DFT results

- Sc4MgRu3 (space group P4/mmm, no. 123): r2SCAN Sc 3d orbital occupancy per atom 1.9, centroid of the occupied Sc 3d PDOS (EF = 0) -1.85 eV, Ru 4d orbital occupancy per atom 7.6, centroid of the occupied Ru 4d PDOS (EF = 0) -1.88 eV